Simulation summary

According to r2SCAN, a-Si–Ba–B–O–N (22.5 at.% Si, 13.2 at.% Ba, 6.8 at.% B, 35.6 at.% O and 21.9 at.% N) (remark: a learned potential made the glass) has a static relative permittivity ε_r of 9.810.
At the r2SCAN level, a-In29.3Ga4Zn3.6Sn3.2O59.9 (remark: a learned potential made the glass) shows a static relative permittivity ε_r of 16.691.
At the r2SCAN level, amorphous Ge40Si23S37 (remark: a learned potential made the glass) shows a static relative permittivity ε_r of 11.652.
According to r2SCAN, a-In13.4Al10.1Si8.6Sn5.2O62.8 (remark: a learned potential made the glass) has a static relative permittivity ε_r of 9.813.